{"formula": "α-quartz SiO2", "sg": "No. 154", "case": "substitutional gold on the silicon site, charge 0, spin 1/2, about C1 symmetry, nucleus: O with 1 Si at 1.65 Å and 1 Au at 1.89 Å, 3.69 Å from the atom with the most spin", "xc": "DD-PBE0 on HSE06 geometries", "remark": "the sign means little, as η is near 1", "¹⁷O quadrupole coupling constant [MHz]": -8.31}